First-principles data

We ran r²SCAN on AgCuAl2S4 (I-42m) (using the AgCuAl2Se4 cell parameters) and found that its calculated band gap is 1.11 eV.
When WCoAl5 (P4/mmm) is calculated with HSE06, the calculated band gap is 0.00 eV.
When AgIn3Sb2Te2 (P-4m2) (biaxial ε∥ = +1%, (001) plane) is calculated with PET-OMAD-S+D3(BJ) (machine-learned potential), the volume is 32.8 Å³/atom.
When ordered TiGe0.5Si0.5 (Pmma) is calculated with HSE06, the energy of formation is -0.47 eV/atom.